DFT results

HSE06 gives tetragonal TiNF in P4/nmm a computed min. direct gap of 2.24 eV.
r2SCAN+U+rVV10 gives monoclinic Fe$_2$O(CO$_2$)F$_4$ in P2$_1$/c a formation energy per atom of -2.0 eV/atom.
r2SCAN predicts that ZrNb3O6 in P6322 (no spin) has a theoretical density of 6.31 g/cm^3, a cohesive energy (E$_{coh}$) of 6.90 eV/atom and a DOS at the Fermi level of 0.474 per eV per atom.
r2SCAN+U predicts that the (010) surface of LiNiPO4 in Pnma has an E$_{surf}$ of 0.8 J m⁻².
r2SCAN+rVV10 gives hexagonal Nd$_5$Bi$_3$ in P6$_3$/mcm a G-modulus of 32 GPa and a tensile modulus of 81 GPa.
r2SCAN gives the monoclinic Mo$_3$O$_6$F$_2$ (1 0 -3) surface in P2/m (remark: perhaps lowered by a distortion) an E$_{surf}$ of 0.7 J m⁻².
r2SCAN predicts that the (001) surface of KInSb4 in Pnma has an E$_{surf}$ of 0.4 J m⁻².
DD-r2SCANH with spin-orbit coupling predicts that triclinic Cs$_2$TiSnW$_2$O$_8$(AsO$_4$)$_2$ in P1 has a DD-r²SCANH E$_g$(min. direct) − E$_g$(fundamental) of 0.01 eV.